rev-vdW-DF2//r²SCAN+rVV10 gives GaMe3 adsorbed on GaN(0001), with three Cl for every four top Ga atoms (coverage 0.95 per nm², reacted: split into GaC2H6Cl (with Cl from the surface, unbound) and CH3 (on Ga), 1 Ga-C bond opened) (remark: not checked against measurements; the slab has an unscreened polarization field; other products may be lower) a reactive chemisorption energy, gas-phase reference (negative = exothermic) of -0.80 eV.